formula & symmetry & case & functional & remark & result \\
\hline
hydroxylated monoclinic ZrO₂(1̄11) surface (4.5 bridging OH/nm²) & - & surface Zr atom (bonded to 6 O; 1.2 Å below the adsorbate-free surface's top heavy atom) beside the adsorbed product of the step O-H* + (O)2Zr(C5H5)(NMe2)* → (O)3Zr(C5H5)* + HNMe2 (earlier: ZrCp(NMe2)3 binds at O-H and loses NMe2 as HNMe2, then the grafted group loses NMe2 as HNMe2 to another O-H), coverage 0.75 per nm² & PBEsol ΔSCF on r²SCAN+rVV10 geometries & its lab check passed, but had no case like this; its calibration, in a metal, may not carry over; the product may have lower forms; less sure for a transition metal in a compound & binding energy Eb of the zirconium 3d5/2 level with respect to the vacuum level of the surface without adsorbates (calibrated to one measured line) 186.30 eV \\
amorphous multicomponent oxide with In, Ga and Zn cations in a mole ratio of 1:3:2 & - & Ga atom (bonded to 4 O; 3.31 Å from the defect) at an O vacancy holding one H (charge -1; as H on metal; the missing O was bonded to 2 Ga and 2 Zn; nearest metals Ga at 1.8 Å, Zn at 2.2 Å, Ga at 2.4 Å, Zn at 3.3 Å and Ga at 3.6 Å) & LAK on r²SCAN geometries & such values missed their lab check; a learned potential made the glass; metals trap two of the electrons, and in HSE06 such forms are almost never as stable as charge +1 & gallium-71 quadrupolar coupling C_Q -19.7 MHz \\
amorphous multicomponent oxide with In, Ga and Zn cations in a mole ratio of 2:3:1 & - & H atom (neighbours Ga at 1.76 Å (which has 4 O), Zn at 1.84 Å (2 O), Ga at 1.92 Å (4 O); nearest O at 2.36 and 2.42 Å) at an O vacancy holding one H (charge -1; as H on metal; the missing O was bonded to 1 In, 2 Ga and 1 Zn; nearest metals Zn at 1.6 Å, Ga at 2.0 Å, Ga at 2.1 Å, In at 2.5 Å and Ga at 2.9 Å) & LAK on r²SCAN geometries & such values missed their lab check, which had only other elements; a learned potential made the glass; it may ionize in a larger cell; metals trap two of the electrons, and in HSE06 such forms are almost never as stable as charge +1 & quadrupolar coupling C_Q(²H) -0.041 MHz; asymmetry parameter of the nuclear quadrupole interaction 0.30 \\
4H-silicon carbide & - & Mg–Mg complex (Mg_Si–Mg_Si), 4H polytype, charge 0, spin 2, on the hexagonal site of Si and the quasi-cubic site of Si, about C1 symmetry & DD-PBE0 on HSE06 geometries & such values missed their lab check; a state with opposed spins is lower; the ground state is unsure; not corrected for spin contamination; values under 150 MHz may be the supercell's & spin-spin contribution to the zero-field splitting D 483 MHz; spin-spin ZFS parameter abs(ESS) 21 MHz \\
tantalum (Ta) & Im3̄m & vacancy-mediated migration of La, on Ta's site, paired with a vacancy of Ta & r²SCAN & not checked against measurements & migration barrier in all three dimensions 1.60 eV; maximum saddle-point energy of the dopant-moving jumps, with the lowest dopant–vacancy pair as zero 1.60 eV; Eb(solute–vacancy), with Eb > 0 for attraction 1.50 eV \\
monoclinic HfO₂(1̄11) hydroxylated with 2.3 nm⁻² terminal and 2.3 nm⁻² bridging OH, then with 4.6 nm⁻² of the OH exchanged for F & - & one impact of a neutral 25 eV Ar atom, incident along the normal, on a line that passes 1.81 Å from O 0.2 Å below the top and 0.91 Å from O 1.0 Å below the top, slab at 0 K, at the moment of the greatest force on the projectile & r²SCAN & not checked against measurements; one trajectory, not a mean & relative potential energy (reference: substrate at rest, projectile far from the surface) 14.63 eV \\
Ni(111) (clean surface) & - & ordered monolayer of the carboxylic acid C11H5F17O2 (R-COOH → RCOO* + ½ H2, R = 1H,1H,2H,2H-perfluorodecyl), 3.21 molecules per nm², 1 per cell & rev-vdW-DF2 & this kind of calculation missed its lab check; such tilts were far too large & θ_tilt of the chains (vs surface normal) 39 deg \\
bare β-Si3N4(0001) & - & surface Si atom (bonded to 3 N, and to O of the adsorbate; 0.2 Å below the adsorbate-free surface's top heavy atom) beside reacted AlMe2(OiPr) (split into Al (on N), 2 × CH3 (on Si) and C3H7O (on Si)), coverage 0.67 per nm² & r²SCAN ΔSCF on r²SCAN+rVV10 geometries & its lab check passed, but had no case like this; the surface is metastable, as it has a lower form; other products may be lower & binding energy Eb of the silicon 2p3/2 level with respect to the vacuum level of the surface without adsorbates (calibrated to one measured line) 107.55 eV; Si 2p3/2 relative binding energy (substrate line set to zero) 0.74 eV; Si 2p3/2 CLS in the initial-state approximation, relative to the substrate peak 0.61 eV; final-state relaxation term in BE(Si 2p3/2) − BE(substrate Si 2p3/2) 0.13 eV \\
gas-phase oxidative addition MoCp2 + H2O → MoHCp2(OH) & - & - & ωB97M-V//ωB97X-D3(BJ) & this method missed its lab check on transition metals' reaction enthalpies & molar Gibbs energy change on reaction at 100 °C and a pressure of 1 bar -0.1 kJ/mol; molar Gibbs energy change on reaction at 200 °C and a pressure of 1 bar 16.3 kJ/mol; molar Gibbs energy change on reaction at 300 °C and a pressure of 1 bar 32.5 kJ/mol \\
reaction AlCpCl* → Al(Cp)* + Cl* on Al/Cu-terminated η2-CuAl(001) (axes b < c < a) & - & - & r²SCAN+rVV10//rev-vdW-DF2 & this method puts whole depositions too far uphill & ΔE_rxn (species adsorbed separately) 0.31 eV \\
alpha-Al2O3 & R-3c & H on O's site, charge +1 & PBEsol (partly with r²SCAN force constants) + T-matrix & not checked against measurements; the defect's scattering is probably a little low; a charged defect's resonance can depend on the cell's size & first (lowest) phonon-scattering resonance frequency, from phase shifts, whether sharp or broad 10 THz \\
zinc-blende GaAs & F-43m & N on As's site next to interstitial H, charge 0, spin 1/2, about C3v symmetry, nucleus: Ga with 4 As at 2.44 to 2.45 Å, 3.9 Å from the atom with the most spin, mean of 3 alike & HSE06 & the isotropic part lacks core polarization & ⁶⁹Ga A-tensor eigenvalue of least magnitude 118 MHz; ⁶⁹Ga principal hyperfine coupling constant (second largest in magnitude) 120 MHz; principal value of A(⁶⁹Ga) with the greatest magnitude 136 MHz \\
(101)-oriented alpha-cristobalite SiO₂ with 4.9 Q3 Si-OH surface sites per nm² & - & gain peak (mostly the bend of OH bonded to Hf and O) in the infrared difference spectrum (after less before, reacting groups only, field normal to the surface, 20 cm-1 line width) of the step O-HfCl3* + H2O2 → O-HfCl2(OOH)* + HCl (earlier: HfCl4 binds at O-H and loses Cl as HCl), 1.6 nm² cell & r²SCAN+rVV10 & such values missed their lab check in r2SCAN+rVV10; the product may have lower forms & harmonic frequency 1276 1/cm \\
the aqueous cleavage of the Si-N bond of Si(OSiH3)3-NHSiH3 (a cluster model of silicon oxynitride) by H2F3⁻ & - & 3 further explicit waters, etchant at 1 mol/L, associative path & ωB97M-V/C-PCM//B3LYP-D4 & this method missed its lab check; ωB97M-V's Si-N barriers are far below those from measured etch rates & Gibbs free energy barrier at 25 °C (largest rise from the reactants or any preceding minimum) 63.2 kJ/mol; log10 of the pseudo-first-order Eyring rate constant per bond in s⁻¹ at 25 °C and 1 mol/L etchant 1.7 \\
an extra Si atom in amorphous Ta4N5 & - & relaxed from the largest voids, mean over sites & PBEsol on r²SCAN geometries & the same calculation in r2SCAN missed its lab check; a learned potential made the glass; an estimate, as the glass settled further at some sites; single hops understate the barrier to diffusion & solution energy at the saddle point of the lowest-barrier hop, relative to bulk Si 1.13 eV \\
P_1 on Hf(0001) & - & - & RPBE & not checked against measurements; the program warned about an electronic state; the slab's magnetism may be an artefact & atomic adsorption energy with respect to the isolated atom (negative means binding) -5.179 eV \\
titanium impurity at a Σ13 (510)/[001] symmetric tilt grain boundary in face-centered cubic aluminum & - & substituting for Al, 0.82 solute atoms per nm² & r²SCAN + Landauer transport & this method missed its lab check on pure metals' clean boundaries; may not be converged & additional specific resistance due to the solute 0.081 fΩ m²; specific resistance (resistance × area) 0.379 fΩ m²; electron reflection coefficient R (mean) 35.6 %; areal Landauer conductance 0.9384 ×10¹⁵ S/m² \\
amorphous In-Ga oxide (In:Ga = 1:2) & - & O atom (of a hydroxyl; neighbours Ga at 1.96 Å (which has 5 O), In at 2.18 Å (6 O), In at 2.60 Å (4 O); H at 0.979 Å; 0.98 Å from the defect) at interstitial H (charge -1; as a hydroxyl; nearest metals Ga at 2.5 Å, In at 2.7 Å, Ga at 3.1 Å, In at 3.2 Å and Ga at 3.2 Å) & HSE06 on r²SCAN geometries & such values missed their lab check; a learned potential made the glass; the structure isn't a minimum in HSE06; metals trap two of the electrons, and in HSE06 such forms are almost never as stable as charge +1; includes a lasting rearrangement of the glass & C_Q (e²qQ/h) of ¹⁷O -6.01 MHz; asymmetry parameter of the nuclear quadrupole interaction 0.87 \\
Mo(CO)₆ adsorbate on θ-TaN(0001) with 100% NH occupancy of the next N layer sites & - & coverage 1.12 per nm², intact & r²SCAN+rVV10 & an idealized termination & deformation energy of the surface 0.00 eV; adsorbate strain energy (distortion/interaction analysis) 0.02 eV; interaction energy (E_int) of the distorted fragments, adsorbate and surface -0.46 eV; change in nonlocal dispersion energy on adsorption -0.40 eV \\
Sr and Hf co-doped wurtzite GaN (8.33% and 8.33% of cation sites, respectively) & - & stress-free, one quasi-random Ga40Sr4Hf4N48 cell, uniform polarization reversal through the layered hexagonal structure & LDA & the same calculation in r2SCAN+rVV10 missed its lab check; real films switch at far lower fields & intrinsic coercive field from the maximum slope of the switching path, forward 33.8 MV/cm; homogeneous-switching coercive field from the path's steepest slope, backward 30.6 MV/cm \\
InGaZnO4 (R3m) with P on 11.1% of the In sites (1.4×10²¹ cm⁻³) & - & crystal with Ga and Zn in separate layers, periodic array of neutral dopants, at the undoped r2SCAN lattice, site symmetry m, no spin-orbit coupling & r²SCAN & not checked against measurements; another form is close in energy, and other methods may prefer it & calculated mean position of the P s gap level above E_VBM 1.12 eV; calculated bottom of the P s level in the gap, above the valence band edge 0.83 eV; calculated upper edge of the P s impurity band in the gap, above the VBM 1.18 eV; fractional occupation of the P s level in the band gap 100 %; share on P of the P s level in the gap 32 % \\
GaP & F-43m & Mg on Ga's site at the P core of the Lomer edge dislocation, Burgers vector 1/2⟨110⟩, line along ⟨110⟩, glide plane (001), core structure: 5/7 ring, one defect per 15.4 Å of line & r²SCAN & the crystal between the cell's cores is strongly sheared & distance between Mg and its closest neighboring atom at the core, charge -1 2.53 angstrom; Löwdin Q(Mg), core site, charge state -1 1.42 e; separation between the most favourable binding site and the centre of the dislocation core in charge state -1 3.4 angstrom; excess Voronoi volume, in the undecorated dislocation core, of the lowest-energy site for defect charge -1 18.0 % \\
monoclinic gallium oxide & - & N–Mg complex (N_O–Mg_Ga), charge +3, spin 1/2, on the O site with 3 Ga at a mean 1.91 Å and the Ga site with 6 O at a mean 2.00 Å, about C1 symmetry, nucleus: Mg with 5 O at 1.93 to 2.17 Å, part of the defect, 2.62 Å from the atom with the most spin & DD-PBE0 on HSE06 geometries & the isotropic part lacks core polarization & A_iso(²⁵Mg) 0.61 MHz; b(²⁵Mg) = (A∥ − a)/2 0.16 MHz \\
amorphous In-Zn oxide (In:Zn = 1:2) & - & O atom (bonded to 2 In and 2 Zn; 3.07 Å from the defect) at an O vacancy holding one H (charge -1; as H on metal; the missing O was bonded to 5 Zn; nearest metals Zn at 1.8 Å, Zn at 1.9 Å, Zn at 2.1 Å, Zn at 2.2 Å and Zn at 2.3 Å) & r²SCAN & not checked against measurements; a learned potential made the glass; it may ionize in a larger cell; metals trap two of the electrons, and in HSE06 such forms are almost never as stable as charge +1; without the cell's charged background, about 0.2 eV higher per unit of positive charge; with the core hole its sign may differ & O 1s binding energy shift without final-state effects, relative to the O average in the defect-free film 0.14 eV; initial-state contribution to the O 1s binding energy shift, referenced to the same atom with no defect present 0.01 eV \\